Computed values

HLE17 gives SrPbAsSbO₆ (F4̄3m) a me* of 0.27 mₑ.
HISS gives C₂₂H₂F₁₀O₂Se₃ (P1̄) (remark: doubtful) a me* of 5.02 mₑ.